iron cobalt nickel silicide Fe3Co4Ni2Si3 (P-3m1, trigonal) by DFT (PBE) -> net moment 1.1 μB per atom
MgMn5S3Se3 (P3m1), -3% biaxial strain in the (10-10) plane by DFT (PBE) -> net moment 2.1 μB per atom
TiNb3Co4 (P4/mmm), -2% biaxial strain in the (001) plane by DFT-LDA -> net moment 0.0 μB per atom
L21 AlCo2Cr, +1.5% (111) biaxial strain, out-of-plane dimension fixed by DFT-LDA -> net moment 0.7 μB per atom [lab value: unstrained AlCo2Cr (Fm-3m): saturation moment per atom 0.388 μB (at 4.2 or 5 K)]
intermetallic VFe (Pm-3m, cubic) by r2SCAN meta-GGA (remark: doubtful) -> net moment 0.3 μB per atom [lab value: saturation moment per atom 0.49 μB (CuZn type, 0 K, ordered state)]
intermetallic LaNi6Sn6 (P6/mmm, hexagonal) by DFT (PBE) -> net moment 0.0 μB per atom
Eu12Co6Sn (Im-3) by PBE+U -> net moment 4.3 μB per atom
magnesium nickel vanadium oxide MgNiV4O8 (Cc, monoclinic) by r2SCAN meta-GGA -> net moment 0.0 μB per atom